Calculated properties

Crystal; System; Method; Remark; Result
two-Si-coordinated N dangling bond with extra H near the interface of Si3N4 and the polar faces of GaN; amorphous Si3N4 on GaN(000-1) (N face), interface no. 2, 3.4 Å from the interface into the Si3N4; HSE06; "one site in one model; a lower structure may be missing; a form with H as a separate proton is probably lower; not checked against measurements"; dissociation energy for release of a free H atom, defect charge q = 0 in both initial and final states 4.42 eV
N_C with added H near the interface of SiO2 on the 4H polytype of SiC, (11-20) face; 2.4 Å from interface 1, 4H-SiC side; r2SCAN; "one site in one model; involves a charge that breaks a bond of the interface's own; the passivant doesn't stay bonded at the defect; not checked against measurements"; "dissociation energy for release of a free H atom, defect charge q = 0 in both initial and final states 3.04 eV; energy released on binding a free H atom with the Fermi level in the middle of the 4H-SiC band gap 3.04 eV; binding energy with respect to free atomic hydrogen for a Fermi level at the 4H-SiC conduction-band edge (positive means favourable) 2.05 eV"
V_O–H complex near the m-HfO2(001)/a-SiO2 interface; d = 2.5 Å from interface 1 into m-HfO2; HSE06; "one site in one model; the passivant doesn't stay bonded at the defect; its depth differs with its charge; not checked against measurements"; "dissociation energy for release of a free H atom, defect charge q = +2 in both initial and final states 2.14 eV; binding energy (positive if bound) relative to a free H atom (Fermi level at the VBM of monoclinic HfO2) 5.43 eV"
N substituting for O, with H added, near the a-Al2O3/a-InGaZnO4 interface; a-Al2O3 side of interface 1, d = 2.7 Å; HISS; "one site in one model; includes a wider rearrangement of the stack; not checked against measurements"; "dissociation energy for release of a free H atom, defect charge q = +1 in both initial and final states 3.56 eV; dissociation energy for release of a free H atom, defect charge q = 0 in both initial and final states 4.45 eV; energy gain on capture of a free H atom (positive if bound), Fermi level at the a-InGaZnO4 conduction band minimum 2.78 eV"
F on N's site with added H near the interface of Al2O3 on GaN(0001); 0.4 Å deep in GaN, interface 1, Ga-face (0001) GaN/Al2O3; HSE06; "one site in one model; not checked against measurements"; "dissociation energy for release of a free H atom, defect charge q = +2 in both initial and final states 1.24 eV; dissociation energy for release of a free H atom, defect charge q = +1 in both initial and final states 2.90 eV; hydrogen binding energy referenced to the free atom (Fermi energy at the GaN valence-band maximum, positive if favourable) 3.56 eV; E_b vs. free H atom (E_F = E_v + E_g/2 in GaN, > 0 if bound) 1.95 eV"
nitrogen on oxygen's site with extra hydrogen near the interface of amorphous SiO2 on amorphous InGaZnO4, model 2; a-InGaZnO4 side of interface 1, d = 1.5 Å; HSE06; "one site in one model; includes a wider rearrangement of the stack; a lower state of another sort isn't counted; an unsure charge correction; the passivant doesn't stay bonded at the defect; a nearby site is lower; its depth differs with its charge; not checked against measurements"; "binding energy of H relative to a free H atom (positive if bound), Fermi level at the VBM of amorphous InGaZnO4 5.04 eV; binding energy E_b referenced to an isolated H atom, positive for a bound state, for the Fermi level at the middle of the amorphous InGaZnO4 band gap 3.73 eV"